First-principles data

the aqueous cleavage of the B-O bond of B(OH)F-OSi(OH)3 (a cluster model of borosilicate glass) by HF2⁻ with NH4⁺ (3 further explicit waters, etchant at 1 mol/L, its parts already together, an alternative to the lowest path found, associative path) was studied in r2SCAN-D4/SMD//B3LYP-D4 (remark: this method missed its lab check), where its Gibbs free energy of activation ΔG‡ at 25 °C for the greatest climb from the reactants or any previously reached minimum equals 49.9 kJ/mol.
the aqueous oxidation of the Ge-Si bond of GeH(OH)2-SiH3 (a cluster model of SiGe) by H2O2 with HF (3 further explicit waters, etchant at 1 mol/L, its parts already together, an alternative to the lowest path found, multistep oxidation) was studied in PBE0-D3(BJ)/SMD//B3LYP-D4 (remark: this method missed its lab check; ωB97M-V's barriers for Ge and SiGe are far above those from measured etch rates), where its Gibbs free energy of activation ΔG‡ at 25 °C for the greatest climb from the reactants or any previously reached minimum equals 80.6 kJ/mol.
Within PBE0-D3(BJ)/SMD//B3LYP-D4, the aqueous-phase attack of the HF2⁻ ion that cleaves the Si–N bond of SiF3-N(SiH3)2 (a cluster representing silicon nitride) (6 further explicit waters, etchant at 1 mol/L, associative path) (remark: this method missed its lab check; rough, as its top isn't a saddle; ωB97M-V's Si-N barriers are far below those from measured etch rates) is found to have a Gibbs free energy of activation ΔG‡ at 25 °C for the greatest climb from the reactants or any previously reached minimum of 40.5 kJ/mol and a common logarithm of the transition-state theory (TST) rate per bond per second in 1 molar etchant at 25 °C of 5.7.
the cleavage of the Si–N bond in the silicon nitride model cluster Si(NH2)(OH)2-NHSiH3 by aqueous OH⁻ in the presence of N(CH3)4⁺ (3 further explicit waters, etchant at 1 mol/L, its parts already together, an alternative to the lowest path found, associative path) was studied in PBE0-D3(BJ)/SMD//B3LYP-D4 (remark: this method missed its lab check; ωB97M-V's Si-N barriers are far below those from measured etch rates), where its Gibbs free energy of activation ΔG‡ at 25 °C for the greatest climb from the reactants or any previously reached minimum equals 59.3 kJ/mol.
the aqueous cleavage of the Zr-O bond of Zr(OH)F2-OZr(OH)3 (a cluster model of ZrO2) by HCl (3 further explicit waters, etchant at 1 mol/L, its parts already together, a path on which the metal first binds the new group) was studied in LC-ωPBE-D3(BJ)/SMD//B3LYP-D4 (remark: this method missed its lab check; the metal has fewer neighbors than in many solids, so may react far more easily than its film; the metal may hold too few waters; ωB97M-V's barriers on metals are below measured ones; forms with a further bridge, which can be much lower, were left out), where its Gibbs free energy of activation ΔG‡ at 25 °C for the greatest climb from the reactants or any previously reached minimum equals 54.0 kJ/mol and its log10 of the reaction rate per bond in 1/s from the Eyring equation at 25 °C with the preassociated etchant complex at 1 M equals 3.3.
the aqueous oxidation of the Ge-H bond of Ge(GeH3)2(OH)-H (a cluster model of germanium) by H2O2 (3 further explicit waters, etchant at 1 mol/L, an alternative to the lowest path found, multistep oxidation) was studied in r2SCAN-D4/SMD//B3LYP-D4 (remark: this method missed its lab check; ωB97M-V's barriers for Ge and SiGe are far above those from measured etch rates), where its Gibbs free energy of activation ΔG‡ at 25 °C for the greatest climb from the reactants or any previously reached minimum equals 120.5 kJ/mol.
Within r2SCAN-D4/SMD//B3LYP-D4, the aqueous cleavage of the Si-B bond of SiH2(OH)-BH3⁻ (a cluster model of boron-doped silicon) by F⁻ with NH4⁺ (3 further explicit waters, etchant at 1 mol/L, its parts already together, direct path with no adduct) (remark: this method missed its lab check) is found to have a Gibbs free energy of activation ΔG‡ at 25 °C for the greatest climb from the reactants or any previously reached minimum of 108.4 kJ/mol and a log10 of the reaction rate per bond in 1/s from the Eyring equation at 25 °C with the preassociated etchant complex at 1 M of -6.2.
the aqueous ScCl2(H2O)-NHSc(OH)2(H2O) + HF reaction (Sc–N cleavage, ScN cluster model) (3 further explicit waters, etchant at 1 mol/L, a path on which the metal first binds the new group) was studied in LC-ωPBE-D3(BJ)/SMD//B3LYP-D4 (remark: this method missed its lab check; the metal has fewer neighbors than in many solids, so may react far more easily than its film; the metal may hold too few waters; ωB97M-V's barriers on metals are below measured ones; forms with a further bridge, which can be much lower, were left out), where its Gibbs free energy of activation ΔG‡ at 25 °C for the greatest climb from the reactants or any previously reached minimum equals 63.6 kJ/mol and its common logarithm of the transition-state theory (TST) rate per bond per second in 1 molar etchant at 25 °C equals 1.7.
Within r2SCAN-D4/SMD//B3LYP-D4, Al-N bond breaking by H2O in the water-solvated Al(OH)2(H2O)-NH2 cluster model of AlN (3 further explicit waters, in pure water, hydrolysis) (remark: this method missed its lab check; the metal has fewer neighbors than in many solids, so may react far more easily than its film; the metal may hold too few waters; ωB97M-V's barriers on metals are below measured ones) is found to have a Gibbs free energy of activation ΔG‡ at 25 °C for the greatest climb from the reactants or any previously reached minimum of 27.2 kJ/mol and a decadic logarithm of the Eyring–Polanyi rate per bond in s⁻¹ at 25 °C in neat water of 8.0.
Within DLPNO-CCSD(T)/CBS//B3LYP-D4 plus ωB97M-V/SMD solvation, the aqueous cleavage of the Si-O bond of Si(OH)3-OH by F⁻ with NH4⁺ (3 further explicit waters, etchant at 1 mol/L, its parts already together, an alternative to the lowest path found, associative path) (remark: this method missed its lab check; a structure keeps a stray imaginary mode) is found to have a Gibbs free energy of activation ΔG‡ at 25 °C for the greatest climb from the reactants or any previously reached minimum of 57.9 kJ/mol.
cleavage of the SiF2-Si back bond (the Si-Si bond) by aqueous OH⁻ and N(CH3)4⁺ on an edge of a ten-atom Si cluster capped with H, representing a Si(100) face (3 further explicit waters, etchant at 1 mol/L, its parts already together, associative path) was studied in ωB97M-V/SMD//B3LYP-D4 (remark: this method missed its lab check; rough, as its top isn't a saddle), where its Gibbs free energy of activation ΔG‡ at 25 °C for the greatest climb from the reactants or any previously reached minimum equals 33.9 kJ/mol and its log10 of the reaction rate per bond in 1/s from the Eyring equation at 25 °C with the preassociated etchant complex at 1 M equals 6.9.
F⁻-mediated splitting of Ge(OH)3-OGe(OH)3 (GeO2 model cluster) at its Ge–O bond under aqueous conditions (4 further explicit waters, etchant at 1 mol/L, an alternative to the lowest path found, associative path) was studied in r2SCAN-D4/SMD//B3LYP-D4 (remark: this method missed its lab check), where its Gibbs free energy of activation ΔG‡ at 25 °C for the greatest climb from the reactants or any previously reached minimum equals 59.1 kJ/mol.
the aqueous-phase reaction in which peroxyacetic acid oxidizes the Ge-Ge bond of the germanium model cluster Ge(OH)2F-GeH3 (3 further explicit waters, etchant at 1 mol/L, an alternative to the lowest path found, multistep oxidation) was studied in ωB97M-V/C-PCM//B3LYP-D4 (remark: this method missed its lab check; probably too high, as this functional overestimates saddles with a long O-O bond; ωB97M-V's barriers for Ge and SiGe are far above those from measured etch rates), where its Gibbs free energy of activation ΔG‡ at 25 °C for the greatest climb from the reactants or any previously reached minimum equals 109.1 kJ/mol.
Within LC-ωPBE-D3(BJ)/SMD//B3LYP-D4, the aqueous cleavage of the Si-O bond of Si(OH)3-OB(OH)3⁻ (a cluster model of borosilicate glass) by HO2⁻ (keeping its O-O bond) (3 further explicit waters, etchant at 1 mol/L, associative path) (remark: this method missed its lab check; continuum solvation is poor at so high a charge) is found to have a Gibbs free energy of activation ΔG‡ at 25 °C for the greatest climb from the reactants or any previously reached minimum of 66.7 kJ/mol and a common logarithm of the transition-state theory (TST) rate per bond per second in 1 molar etchant at 25 °C of 1.1.
the aqueous oxidation of the Si-As bond of SiH2(OH)-AsH2 (a cluster model of arsenic-doped silicon) by H2SO5 (3 further explicit waters, etchant at 1 mol/L, its parts already together, multistep oxidation) was studied in ωB97M-V/SMD//B3LYP-D4 (remark: this method missed its lab check; B3LYP-D4 and ωB97M-V disagree, so the saddle may be misplaced), where its Gibbs free energy of activation ΔG‡ at 25 °C for the greatest climb from the reactants or any previously reached minimum equals 89.3 kJ/mol and its log10 of the reaction rate per bond in 1/s from the Eyring equation at 25 °C with the preassociated etchant complex at 1 M equals -2.9.
wet-chemical oxidation of the Si-Si bond in the SiGe model cluster SiF3-Si(GeH3)3 by aqueous peracetic acid (3 further explicit waters, etchant at 1 mol/L, multistep oxidation) was studied in PBE0-D3(BJ)/SMD//B3LYP-D4 (remark: this method missed its lab check), where its Gibbs free energy of activation ΔG‡ at 25 °C for the greatest climb from the reactants or any previously reached minimum equals 41.8 kJ/mol and its common logarithm of the transition-state theory (TST) rate per bond per second in 1 molar etchant at 25 °C equals 5.5.
the aqueous cleavage of the Si-O bond of Si(OH)3-OH by F⁻ (6 further explicit waters, etchant at 1 mol/L, associative path) was studied in r2SCAN-D4/SMD//B3LYP-D4 (remark: this method missed its lab check), where its Gibbs free energy of activation ΔG‡ at 25 °C for the greatest climb from the reactants or any previously reached minimum equals 60.9 kJ/mol and its common logarithm of the transition-state theory (TST) rate per bond per second in 1 molar etchant at 25 °C equals 2.1.
the cleavage of the Si–O bond in the Sn silicate model cluster SiF3-OSn(OH)3 by aqueous OH⁻ (3 further explicit waters, etchant at 1 mol/L, an alternative to the lowest path found, associative path) was studied in LC-ωPBE-D3(BJ)/SMD//B3LYP-D4 (remark: this method missed its lab check; the metal has fewer neighbors than in many solids, so may react far more easily than its film; the metal may hold too few waters; forms with a further bridge, which can be much lower, were left out), where its Gibbs free energy of activation ΔG‡ at 25 °C for the greatest climb from the reactants or any previously reached minimum equals 38.7 kJ/mol.
Within LC-ωPBE-D3(BJ)/SMD//B3LYP-D4, the aqueous Hf(OH)3-OHf(OH)3 + H3PO4 reaction (Hf–O cleavage, HfO2 cluster model) (1 further explicit water, etchant at 1 mol/L, an alternative to the lowest path found, a path on which the metal first binds the new group) (remark: this method missed its lab check; the metal has fewer neighbors than in many solids, so may react far more easily than its film; the metal may hold too few waters; ωB97M-V's barriers on metals are below measured ones; forms with a further bridge, which can be much lower, were left out) is found to have a Gibbs free energy of activation ΔG‡ at 25 °C for the greatest climb from the reactants or any previously reached minimum of 54.9 kJ/mol.
the aqueous cleavage of the Si-O bond of Si-OH at a corner of the cube Si8O12, whose other corners bear H (a cluster model of SiO2) by acid hydrolysis with H3O⁺ (3 further explicit waters, etchant at 1 mol/L, associative path) was studied in r2SCAN-D4/SMD//B3LYP-D4 (remark: this method missed its lab check; probably too high, as the hydronium must stay beside the bond), where its Gibbs free energy of activation ΔG‡ at 25 °C for the greatest climb from the reactants or any previously reached minimum equals 89.3 kJ/mol and its common logarithm of the transition-state theory (TST) rate per bond per second in 1 molar etchant at 25 °C equals -2.9.
Within PBE0-D3(BJ)/SMD//B3LYP-D4, HF2⁻-mediated Zr–O bond scission in the ZrO2 model cluster Zr(OH)3-OZr(OH)3 in water (1 further explicit water, etchant at 1 mol/L, a path on which the metal first binds the new group) (remark: this method missed its lab check; the metal has fewer neighbors than in many solids, so may react far more easily than its film; the metal may hold too few waters; with so few waters the barrier may be far off; ωB97M-V's barriers on metals are below measured ones; forms with a further bridge, which can be much lower, were left out) is found to have a Gibbs free energy of activation ΔG‡ at 25 °C for the greatest climb from the reactants or any previously reached minimum of 53.4 kJ/mol and a common logarithm of the transition-state theory (TST) rate per bond per second in 1 molar etchant at 25 °C of 3.4.
the aqueous oxidation of the Si-Si bond of SiH(OSiH3)(SiH3)-SiH3 (a cluster model of silicon's native oxide) by H2O2 with F⁻ (3 further explicit waters, etchant at 1 mol/L, its parts already together, multistep oxidation) was studied in ωB97M-V/SMD//B3LYP-D4 (remark: this method missed its lab check), where its Gibbs free energy of activation ΔG‡ at 25 °C for the greatest climb from the reactants or any previously reached minimum equals 76.9 kJ/mol and its log10 of the reaction rate per bond in 1/s from the Eyring equation at 25 °C with the preassociated etchant complex at 1 M equals -0.7.
the cleavage of the Si–N bond in the silicon nitride model cluster SiH(OH)2-NHSiH3 by aqueous HF2⁻ in the presence of NH4⁺ (3 further explicit waters, etchant at 1 mol/L, its parts already together, associative path) was studied in PBE0-D3(BJ)/SMD//B3LYP-D4 (remark: this method missed its lab check; ωB97M-V's Si-N barriers are far below those from measured etch rates), where its Gibbs free energy of activation ΔG‡ at 25 °C for the greatest climb from the reactants or any previously reached minimum equals 44.0 kJ/mol and its log10 of the reaction rate per bond in 1/s from the Eyring equation at 25 °C with the preassociated etchant complex at 1 M equals 5.1.
the aqueous cleavage of the Ge-Ge bond of Ge(OH)-Ge at a corner of a ten-atom cage cut from germanium and capped with H, as on a (111) face (a cluster model of germanium) by HF2⁻ (3 further explicit waters, etchant at 1 mol/L, an alternative to the lowest path found, associative path) was studied in PBE0-D3(BJ)/SMD//B3LYP-D4 (remark: this method missed its lab check; rough, as a constrained structure stands in for a saddle; ωB97M-V's barriers for Ge and SiGe are far above those from measured etch rates), where its Gibbs free energy of activation ΔG‡ at 25 °C for the greatest climb from the reactants or any previously reached minimum equals 133.8 kJ/mol.